First-principles data

r2SCAN predicts that Sn₂Si₇C₃ (space group Cm) has an average distance d_avg from Sn to the 3 nearest atoms of 2.334 angstrom.
r2SCAN+rVV10 predicts that Sn₃O₄ (space group P2₁/c) has an average distance d_avg from Sn to the 3 nearest atoms of 2.088 angstrom.